With GGA-PBE, we obtain for hexagonal lutetia a Voigt–Reuss–Hill shear modulus of 43.65 GPa, an isotropic Young's modulus in the Voigt–Reuss–Hill (VRH) scheme of 119.7 GPa, a C11 of 267.5 GPa, a C12 of 150.8 GPa, a C13 of 102.3 GPa and a C33 of 193.2 GPa. Experiment gives Lu2O3 (Ia-3) a Young's modulus of 200 GPa (ceramic). Experiment gives Lu2O3 (Mn2O3 type, Ia-3) a shear modulus of 69.31 GPa (polycrystal, 293 K, 96% dense, resonance). Calculations on La2TiBiO6 (R3) with MACE-MPA-0+D3(BJ) (machine-learned potential) yield a Voigt–Reuss–Hill shear modulus of 28.33 GPa, an isotropic Young's modulus in the Voigt–Reuss–Hill (VRH) scheme of 76.79 GPa, a C11 of 173.2 GPa, a C12 of 122.7 GPa, a C13 of 69.44 GPa and a C33 of 72.44 GPa. Calculations on orthorhombic CaZrPd2Pb (Cmmm, orthorhombic) with PET-OMAD-S (machine-learned potential) yield a Voigt–Reuss–Hill shear modulus of 31.96 GPa and an isotropic Young's modulus in the Voigt–Reuss–Hill (VRH) scheme of 85.16 GPa. With WC, we obtain for cubic scandium mononitride (Fm-3m, cubic) (on the lattice of InN) a Voigt–Reuss–Hill shear modulus of 116.3 GPa, an isotropic Young's modulus in the Voigt–Reuss–Hill (VRH) scheme of 266.8 GPa, a C11 of 227.8 GPa, a C12 of 74.87 GPa, a C44 of 154.1 GPa and a polycrystalline Poisson's ratio ν (Hill average) of 0.147. Calculations on Ni3Au2Ag3Sn4 (P2/m) with SevenNet-0 (machine-learned potential) yield a Voigt–Reuss–Hill shear modulus of 10.23 GPa, an isotropic Young's modulus in the Voigt–Reuss–Hill (VRH) scheme of 29.45 GPa, a polycrystalline Poisson's ratio ν (Hill average) of 0.439, a v_L (polycrystal) of 2.993 km/s, a polycrystalline transverse sound velocity of 0.986 km/s and a θ_D^el of 127.5 K. With GGA-PBE, we obtain for orthorhombic Ga3AlP3Sb (Amm2, orthorhombic) a Voigt–Reuss–Hill shear modulus of 41.52 GPa, an isotropic Young's modulus in the Voigt–Reuss–Hill (VRH) scheme of 102.7 GPa, a polycrystalline Poisson's ratio ν (Hill average) of 0.237, a theoretical Vickers hardness (H_v, empirical model) of 6.269 GPa, a v_L (polycrystal) of 5.447 km/s and a polycrystalline transverse sound velocity of 3.199 km/s. With PET-OMAD-S (machine-learned potential), we obtain for monoclinic Ta4MoC5 (C2/m, monoclinic) a Voigt–Reuss–Hill shear modulus of 157.3 GPa and an isotropic Young's modulus in the Voigt–Reuss–Hill (VRH) scheme of 401.9 GPa. Calculations on Mo4Ag (Fmmm) with EAM (force field) yield a Voigt–Reuss–Hill shear modulus of 87.36 GPa and an isotropic Young's modulus in the Voigt–Reuss–Hill (VRH) scheme of 228.4 GPa. Calculations on NaCl-type tin(II) sulfide (on the lattice of PbS) with r²SCAN yield a Voigt–Reuss–Hill shear modulus of 29.30 GPa, an isotropic Young's modulus in the Voigt–Reuss–Hill (VRH) scheme of 71.30 GPa, a C11 of 100.2 GPa, a C12 of 12.86 GPa, a C44 of 22.31 GPa and a polycrystalline Poisson's ratio ν (Hill average) of 0.217. In experiments on unstrained SnS (Pnma), the shear modulus is 14.5 GPa (ultrasonic pulse echo), the Young's modulus is 39.6 GPa (ultrasonic pulse echo) and the Poisson's ratio is 0.37 (ultrasonic pulse echo). Calculations on BaSrZrTiO6 (P42/m) with rigid-ion Morse (force field) (remark: doubtful) yield a Voigt–Reuss–Hill shear modulus of 89.17 GPa, an isotropic Young's modulus in the Voigt–Reuss–Hill (VRH) scheme of 227.9 GPa, a highest Γ-point phonon frequency of the simulation cell of 891.4 cm⁻¹, an E − E(I-4 ordering) of -2.134 meV/atom, a polycrystalline Poisson's ratio ν (Hill average) of 0.278 and a v_L (polycrystal) of 7.139 km/s. With SevenNet-0 (machine-learned potential), we obtain for tetragonal Ca2MnFeSi2 (P-4m2, tetragonal) a Voigt–Reuss–Hill shear modulus of 24.78 GPa, an isotropic Young's modulus in the Voigt–Reuss–Hill (VRH) scheme of 58.57 GPa, a C11 of 114.2 GPa, a C12 of 24.68 GPa, a C13 of 25.63 GPa and a C33 of 18.45 GPa. Calculations on orthorhombic Zn5S2SeTe2 (C222, orthorhombic) with MACE-MPA-0 (machine-learned potential) yield a Voigt–Reuss–Hill shear modulus of 22.19 GPa, an isotropic Young's modulus in the Voigt–Reuss–Hill (VRH) scheme of 58.29 GPa, a highest Γ-point phonon frequency of the simulation cell of 269.2 cm⁻¹ and an E − E(Imm2 ordering) of -0.527 meV/atom. With SevenNet-0 (machine-learned potential), we obtain for hexagonal In2ScAlO6 (P-6m2, hexagonal) a Voigt–Reuss–Hill shear modulus of 62.88 GPa, an isotropic Young's modulus in the Voigt–Reuss–Hill (VRH) scheme of 167.8 GPa, a C11 of 256.7 GPa, a C12 of 154.8 GPa, a C13 of 112.4 GPa and a C33 of 254.2 GPa. With PET-OMat-S (machine-learned potential), we obtain for cubic CsRbHfI6 (F-43m, cubic) a Voigt–Reuss–Hill shear modulus of 4.29 GPa, an isotropic Young's modulus in the Voigt–Reuss–Hill (VRH) scheme of 10.76 GPa, a C11 of 11.33 GPa, a C12 of 5.25 GPa and a C44 of 5.41 GPa. With PET-MAD-S 1.6 (machine-learned potential), we obtain for trigonal In4GaAlP6 (P3m1, trigonal) a Voigt–Reuss–Hill shear modulus of 35.05 GPa, an isotropic Young's modulus in the Voigt–Reuss–Hill (VRH) scheme of 89.97 GPa, a C11 of 118.0 GPa, a C12 of 50.86 GPa, a C13 of 34.50 GPa and a C33 of 148.0 GPa. Calculations on trigonal Ga3P2Sb (P3m1, trigonal) (on the lattice of Ga3As2Sb) with GGA-PBEsol yield a Voigt–Reuss–Hill shear modulus of 35.80 GPa, an isotropic Young's modulus in the Voigt–Reuss–Hill (VRH) scheme of 85.57 GPa, a C11 of 95.43 GPa, a C12 of 25.92 GPa, a C13 of 16.55 GPa and a C33 of 112.2 GPa.